Formula & Case & Theory & Remark & Result \\
\hline
aqueous cleavage of the Si-O bond of Si(CH2SiH3)(OH)2-OSiH3 (a cluster model of a low-k film or a silane's monolayer) by H3PO4 & 3 added explicit waters, c(etchant) = 1 mol/L, associative path instead of the lowest path located & r2SCAN-D4/SMD//B3LYP-D4 & this method missed its lab check & free energy of activation ΔG$_{act}$ (25 °C, max. rise from reactants or any prior minimum) 73.2 kJ/mol \\
aqueous etch step in which H$_{3}$PO$_{4}$ breaks the Si-O bond of the Zr-silicate cluster Si(OH)$_{3}$-OZr(OH)$_{3}$ & associative pathway, 3 additional explicit waters, etchant concentration 1 mol/L & r2SCAN-D4/SMD//B3LYP-D4 & this method missed its lab check; the metal has fewer neighbors than in many solids, so may react far more easily than its film; the metal may hold too few waters; forms with a further bridge, which can be much lower, were left out & free energy of activation ΔG$_{act}$ (25 °C, max. rise from reactants or any prior minimum) 70.2 kJ/mol; log10 of the pseudo-first-order Eyring rate constant per bond in s⁻¹ at 25 °C and 1 mol/L etchant 0.5 \\
Si-C cleavage by HF(aq) in Si(OH)$_{3}$-CH$_{2}$SiH$_{3}$ (cluster model for SiC or SiCO) & no further explicit waters, etchant at 1 mol/L, associative path & PBE0-D3(BJ)/SMD//B3LYP-D4 & this method missed its lab check & free energy of activation ΔG$_{act}$ (25 °C, max. rise from reactants or any prior minimum) 151.3 kJ/mol; log10 of the pseudo-first-order Eyring rate constant per bond in s⁻¹ at 25 °C and 1 mol/L etchant -13.7 \\
reaction of the OH⁻ anion with SiF$_{3}$–OSiF$_{3}$ (model compound for SiO$_{2}$) that cleaves the Si–O linkage in water & associative pathway, 3 additional explicit waters, etchant concentration 1 mol/L & ωB97M-V/SMD//B3LYP-D4 & this method missed its lab check & free energy of activation ΔG$_{act}$ (25 °C, max. rise from reactants or any prior minimum) 48.6 kJ/mol; log10 of the pseudo-first-order Eyring rate constant per bond in s⁻¹ at 25 °C and 1 mol/L etchant 4.3 \\
Ge(SiH$_{3}$)$_{2}$(OH)-GeH$_{3}$ + HF reaction in water (Ge-Ge cleavage, SiGe cluster model) & reactants plus 3 explicit H2O, etchant conc. 1 M, direct non-adduct route & ωB97M-V/SMD//B3LYP-D4 & this method missed its lab check; ωB97M-V's barriers for Ge and SiGe are far above those from measured etch rates & free energy of activation ΔG$_{act}$ (25 °C, max. rise from reactants or any prior minimum) 138.3 kJ/mol; log10 of the pseudo-first-order Eyring rate constant per bond in s⁻¹ at 25 °C and 1 mol/L etchant -11.4; base-10 logarithm of the second-order rate constant per bond in L/(mol·s) from the Eyring equation at 25 °C and infinite dilution -11.4 \\
Si-O cleavage in SiF$_{3}$-OPO(OH)$_{2}$ (cluster model of PSG, etchant: HF, solvent: water) & 3 added explicit waters, c(etchant) = 1 mol/L, associative path instead of the lowest path located & PBE0-D3(BJ)/SMD//B3LYP-D4 & this method missed its lab check; rough, as a constrained structure stands in for a saddle; a structure keeps a stray imaginary mode & free energy of activation ΔG$_{act}$ (25 °C, max. rise from reactants or any prior minimum) 38.9 kJ/mol \\
aqueous-phase scission of the Si-C linkage by HF$_{2}$⁻ in the SiF$_{3}$-CH$_{3}$ cluster representing an organosilicate low-κ dielectric & no further explicit waters, etchant at 1 mol/L, associative path & DLPNO-CCSD(T)/CBS//B3LYP-D4 plus ωB97M-V/SMD solvation & this method missed its lab check; with so few waters the separated reactants lie too high, so the etchant seems too reactive & free energy of activation ΔG$_{act}$ (25 °C, max. rise from reactants or any prior minimum) 124.2 kJ/mol; log10 of the pseudo-first-order Eyring rate constant per bond in s⁻¹ at 25 °C and 1 mol/L etchant -9.0 \\
breaking of the Si-N bond by F⁻(aq) in silicon nitride modeled as the cluster Si(NH$_{2}$)$_{3}$-NHSiH$_{3}$ & associative pathway, 3 additional explicit waters, etchant concentration 1 mol/L & ωB97M-V/SMD//B3LYP-D4 & this method missed its lab check; ωB97M-V's Si-N barriers are far below those from measured etch rates & free energy of activation ΔG$_{act}$ (25 °C, max. rise from reactants or any prior minimum) 85.3 kJ/mol; log10 of the pseudo-first-order Eyring rate constant per bond in s⁻¹ at 25 °C and 1 mol/L etchant -2.2; base-10 logarithm of the second-order rate constant per bond in L/(mol·s) from the Eyring equation at 25 °C and infinite dilution -2.2 \\
aqueous-phase, H$_{2}$PO$_{4}$⁻-mediated Si–N hydrolysis of the SiN_x cluster model Si(OH)$_{3}$-NH$_{2}$ & associative pathway, 3 additional explicit waters, etchant concentration 1 mol/L & PBE0-D3(BJ)/SMD//B3LYP-D4 & this method missed its lab check; ωB97M-V's Si-N barriers are far below those from measured etch rates & free energy of activation ΔG$_{act}$ (25 °C, max. rise from reactants or any prior minimum) 16.7 kJ/mol; log10 of the pseudo-first-order Eyring rate constant per bond in s⁻¹ at 25 °C and 1 mol/L etchant 9.9 \\
H$_{2}$SO$_{4}$-facilitated water attack on cluster-modeled SiO$_{2}$ (SiF$_{3}$-OSi(OH)$_{3}$) with Si-O bond rupture in an aqueous medium & 3 additional explicit water molecules, 1 M preassociated etchant, alternative associative pathway, not the lowest path found & r2SCAN-D4/SMD//B3LYP-D4 & this method missed its lab check; rough, as a constrained structure stands in for a saddle; the vibrations don't confirm a saddle & free energy of activation ΔG$_{act}$ (25 °C, max. rise from reactants or any prior minimum) 58.5 kJ/mol \\
hydrolysis of the Si–F bond in Si(SiH$_{3}$)$_{3}$–F (a cluster model of halogen-etched silicon) in aqueous solution & microsolvated by 3 additional waters, in pure water, associative channel & r2SCAN-D4/SMD//B3LYP-D4 & this method missed its lab check & free energy of activation ΔG$_{act}$ (25 °C, max. rise from reactants or any prior minimum) 66.7 kJ/mol; lg(k/s⁻¹) per bond from Eyring theory in pure H2O at 25 °C 1.1 \\
Si-Si bond cleavage in SiH$_{2}$(OH)-Si(SiH$_{3}$)$_{3}$ (a cluster model of silicon) by HF$_{2}$⁻ in aqueous solution & associative pathway, 3 additional explicit waters, etchant concentration 1 mol/L & PBE0-D3(BJ)/SMD//B3LYP-D4 & this method missed its lab check & free energy of activation ΔG$_{act}$ (25 °C, max. rise from reactants or any prior minimum) 50.7 kJ/mol; log10 of the pseudo-first-order Eyring rate constant per bond in s⁻¹ at 25 °C and 1 mol/L etchant 3.9 \\
H$_{3}$O⁺-assisted hydrolysis of Si(NH$_{2}$)$_{3}$–N(CH$_{3}$)SiH$_{3}$ (a cluster mimicking SiCN) at the Si–N bond in water & with 3 extra explicit solvent waters and 1 molar etchant, a second alternative (associative) to the lowest-lying pathway found & ωB97M-V/C-PCM//B3LYP-D4 & this method missed its lab check; ωB97M-V's Si-N barriers are far below those from measured etch rates & free energy of activation ΔG$_{act}$ (25 °C, max. rise from reactants or any prior minimum) 80.6 kJ/mol \\
aqueous reaction Si(OSiH$_{3}$)$_{2}$(NH$_{2}$)-NHSiH$_{3}$ + H2O (Si-N bond cleavage, silicon oxynitride cluster model) & microsolvated by 3 additional waters, in pure water, associative channel & PBE0-D3(BJ)/SMD//B3LYP-D4 & this method missed its lab check; ωB97M-V's Si-N barriers are far below those from measured etch rates & free energy of activation ΔG$_{act}$ (25 °C, max. rise from reactants or any prior minimum) 77.4 kJ/mol; lg(k/s⁻¹) per bond from Eyring theory in pure H2O at 25 °C -0.8 \\
oxidation of the Si–H bond in Si(OH)$_{2}$F-H by H$_{2}$O$_{2}$ in aqueous solution & 3 extra explicit H2O, [etchant] = 1 M, multistep oxidation, not the lowest path found & LC-ωPBE-D3(BJ)/SMD//B3LYP-D4 & this method missed its lab check & free energy of activation ΔG$_{act}$ (25 °C, max. rise from reactants or any prior minimum) 124.8 kJ/mol \\
reaction of the OH⁻ anion with Ga(OH)$_{2}$(H$_{2}$O)–AsH$_{2}$ (model compound for GaAs) that cleaves the Ga–As linkage in water & no further explicit waters, etchant at 1 mol/L, hydrolysis & r2SCAN-D4/SMD//B3LYP-D4 & this method missed its lab check; the metal has fewer neighbors than in many solids, so may react far more easily than its film; the metal may hold too few waters; with so few waters the separated reactants lie too high, so the etchant seems too reactive; ωB97M-V's barriers on metals are below measured ones & free energy of activation ΔG$_{act}$ (25 °C, max. rise from reactants or any prior minimum) 89.1 kJ/mol; log10 of the pseudo-first-order Eyring rate constant per bond in s⁻¹ at 25 °C and 1 mol/L etchant -2.8 \\
aqueous cleavage of the Si-O bond of Si(OH)2-O in the ring Si(OH)2O(Si(OH)2O)3 (a cluster model of SiO2) by water & microsolvated by 3 additional waters, in pure water, associative channel & PBE0-D3(BJ)/SMD//B3LYP-D4 & this method missed its lab check & free energy of activation ΔG$_{act}$ (25 °C, max. rise from reactants or any prior minimum) 86.9 kJ/mol; lg(k/s⁻¹) per bond from Eyring theory in pure H2O at 25 °C -2.4 \\
aqueous cleavage of the Si-O bond of SiF-O at a corner of the cage Si4O6, whose other corners bear H (a cluster model of SiO2) by F⁻ & associative pathway, 3 additional explicit waters, etchant concentration 1 mol/L & ωB97M-V/SMD//B3LYP-D4 & this method missed its lab check; rough, as its top isn't a saddle & free energy of activation ΔG$_{act}$ (25 °C, max. rise from reactants or any prior minimum) 42.9 kJ/mol; log10 of the pseudo-first-order Eyring rate constant per bond in s⁻¹ at 25 °C and 1 mol/L etchant 5.3 \\
aqueous cleavage of the Si-As bond of Si(OH)3-AsH2 (a cluster model of arsenic-doped silicon) by water & microsolvated by 3 additional waters, in pure water, associative channel & r2SCAN-D4/SMD//B3LYP-D4 & this method missed its lab check & free energy of activation ΔG$_{act}$ (25 °C, max. rise from reactants or any prior minimum) 68.5 kJ/mol; lg(k/s⁻¹) per bond from Eyring theory in pure H2O at 25 °C 0.8 \\
Si–H bond-breaking reaction of the model silicon cluster SiH(SiH$_{3}$)$_{2}$-H with OH⁻ in water & 4 added explicit waters, c(etchant) = 1 mol/L, associative path instead of the lowest path located & r2SCAN-D4/SMD//B3LYP-D4 & this method missed its lab check & free energy of activation ΔG$_{act}$ (25 °C, max. rise from reactants or any prior minimum) 62.9 kJ/mol \\
Ge–H cleavage of Ge(GeH$_{3}$)$_{3}$-H by HF$_{2}$⁻ (germanium cluster model, aqueous) & reactants plus 3 explicit H2O, etchant conc. 1 M, direct non-adduct route & ωB97M-V/SMD//B3LYP-D4 & this method missed its lab check; ωB97M-V's barriers for Ge and SiGe are far above those from measured etch rates & free energy of activation ΔG$_{act}$ (25 °C, max. rise from reactants or any prior minimum) 135.1 kJ/mol; log10 of the pseudo-first-order Eyring rate constant per bond in s⁻¹ at 25 °C and 1 mol/L etchant -10.9; base-10 logarithm of the second-order rate constant per bond in L/(mol·s) from the Eyring equation at 25 °C and infinite dilution -10.9 \\
aqueous cleavage of the Si-C bond of Si(OH)3-CH2OH (a cluster model of a low-k film, as made or after a plasma) by HF & 3 added explicit waters, c(etchant) = 1 mol/L, associative path instead of the lowest path located & LC-ωPBE-D3(BJ)/SMD//B3LYP-D4 & this method missed its lab check & free energy of activation ΔG$_{act}$ (25 °C, max. rise from reactants or any prior minimum) 169.3 kJ/mol \\
the aqueous cleavage of the In-O bond of [In(OH)3-OSi(OH)3]⁻ (a cluster model of a silicate of In) by acid hydrolysis with H3O⁺ & 3 further explicit waters, etchant at 1 mol/L, hydrolysis & LC-ωPBE-D3(BJ)/SMD//B3LYP-D4 & this method missed its lab check; the metal has fewer neighbors than in many solids, so may react far more easily than its film; the metal may hold too few waters; ωB97M-V's barriers on metals are below measured ones; forms with a further bridge, which can be much lower, were left out & free energy of activation ΔG$_{act}$ (25 °C, max. rise from reactants or any prior minimum) 37.6 kJ/mol; log10 of the pseudo-first-order Eyring rate constant per bond in s⁻¹ at 25 °C and 1 mol/L etchant 6.2 \\
SiH$_{2}$(OH)-Si(SiH$_{3}$)$_{3}$ + HO$_{2}$⁻ reaction in water (Si–Si bond oxidation, silicon cluster model) & reactants plus 3 explicit H2O, etchant conc. 1 M, multistep oxidative route & ωB97M-V/C-PCM//B3LYP-D4 & this method missed its lab check & free energy of activation ΔG$_{act}$ (25 °C, max. rise from reactants or any prior minimum) 30.9 kJ/mol; log10 of the pseudo-first-order Eyring rate constant per bond in s⁻¹ at 25 °C and 1 mol/L etchant 7.4 \\